Calculated properties

Mn₃Sb, slab cut parallel to the (111) plane, about 9 Å thick | r2SCAN | electronic DOS in a window of about ±0.2 eV centered on the Fermi energy 0.773 states/eV per atom | electron spin polarization in an energy window around EF -22.17 % | maximum spin magnetic moment on a single atom 3.403 Bohr magnetons
(010) CCoLa surface (P2₁/c), 12.5 Å film | LDA | electronic DOS in a window of about ±0.2 eV centered on the Fermi energy 0.529 states/eV per atom